Calculated properties

| compound | symmetry | method | result |
|---|---|---|---|
| rutile RhO₂ | - | phonons alone in PBEsol, at 300 K | electron mean free path at 300 K 11.8 nm |
| HfN | P6₃/mmc | phonons alone in PBEsol, at 300 K | electron mean free path at 300 K 3.9 nm |
| Sc₅MgO₈ | R3̄m | phonons alone in r2SCAN, at 300 K | electron mean free path at 300 K 4.4 nm |
| B2 RhY | Pm3̄m | phonons alone in PBEsol, at 300 K | electron mean free path at 300 K 23.6 nm |
| Zr2B2C | R-3m | phonons alone in PBEsol, at 300 K | electron mean free path at 300 K 40.3 nm |
| NbZr₃N₄ | Pm3̄m | phonons alone in PBEsol, at 300 K | electron mean free path at 300 K 3.4 nm |
| Be₃Au₄ | I4/mmm | phonons alone in PBEsol, at 300 K | electron mean free path at 300 K 9.7 nm |
| InMg₂B₂ | P6̄m2 | phonons alone in PBEsol, at 300 K | electron mean free path at 300 K 19.8 nm |
| SnIn₇O₁₂ | R3̄ | phonons alone in PBEsol, at 300 K | electron mean free path at 300 K 52.8 nm |
| Sc₃B₄O | R3̄m | phonons alone in PBEsol, at 300 K | electron mean free path at 300 K 13.3 nm |
| Zr₅YN₄ | C2/m | phonons alone in r2SCAN, at 300 K | electron mean free path at 300 K 4.3 nm; electron-phonon resistivity ρ_e-ph at T = 300 K 52.01 micro-ohm cm |
| NiCoSi₄ | P4/mmm | phonons alone in PBEsol, at 300 K | electron mean free path at 300 K 21.9 nm |
| Sc₄AsSe₃ | P6₃/mmc | phonons alone in PBEsol, at 300 K | electron mean free path at 300 K 6.6 nm |
| Ru₇Ta | P6̄m2 | the Boltzmann equation for a metal (on r2SCAN's electron-phonon coupling, with PBEsol's spin-orbit correction) | electron mean free path at 300 K 3.5 nm; electron-phonon resistivity ρ_e-ph at T = 300 K 24.70 micro-ohm cm; ρ(300 K) for 8 nm × 8 nm wire (r2SCAN, SOC-corrected where applicable) 23.8 micro-ohm cm; τ_Drude (300 K, r2SCAN, SOC-corrected where applicable) 6.1 fs; resistivity anisotropy ρ_max/ρ_min (r2SCAN, with any spin-orbit correction) 1.55; electrical resistivity due to phonon scattering at 300 K in the direction of highest conductivity (r²SCAN plus any spin-orbit coupling correction) 18.87 micro-ohm cm |
| CaCu5-type YCu5 | P6/mmm | phonons alone in PBEsol, at 300 K | electron mean free path at 300 K 10.6 nm |
| GaPdLi | P3̄m1 | phonons alone in PBEsol, at 300 K | electron mean free path at 300 K 12.0 nm |
| NbHoB₄ | P6/mmm | phonons alone in PBEsol, at 300 K | electron mean free path at 300 K 25.9 nm |
| HfTi3Ir4GeSb3 | R3m | phonons alone in r2SCAN, at 300 K | electron mean free path at 300 K 2.0 nm |
| MgCoB4 | Pbam | phonons alone in PBEsol, at 300 K | electron mean free path at 300 K 13.3 nm |
| InY₄S₃ | Pm3̄m | phonons alone in PBEsol, at 300 K | electron mean free path at 300 K 14.7 nm |
| Al₃Zr₅C₇ | P3m1 | phonons alone in PBEsol, at 300 K | electron mean free path at 300 K 17.0 nm |
| CuNiCaP₂ | I4̄m2 | phonons alone in r2SCAN, at 300 K | electron mean free path at 300 K 13.8 nm |
| ThB₄ | P4/mbm | phonons alone in PBEsol, at 300 K | electron mean free path at 300 K 18.2 nm |